Ta2WPtSiGe3 (Pm) was studied in DFT-PBE (remark: doubtful: the cell and its end members may not have kept one structure), where its energy of mixing from Ta2WPtSi4 and Ta2WPtGe4 in the Pm structure equals 0.689 meV/atom.